Hf3Co7Ni2 (C2/m), Zn substituting for Ni, 1 in 6 by N12 -> DOS within ~0.4 eV of EF 1.201 states/eV per atom, spin polarisation of the electronic states near the Fermi level -28.07 %, net spin magnetic moment per cell 15.57 μB, largest atomic spin magnetic moment 0.887 μB
monoclinic Y₃NbFe₈ (Cm, no. 8) by r²SCAN -> cell parameter a 8.881 Å, cell length b 5.128 Å, lattice constant c 8.871 Å